[r²SCAN] Mg2Y in No. 227: electron-phonon coupling constant λ = 0.461, electrons' mean free path at 300 K = 3.788 nm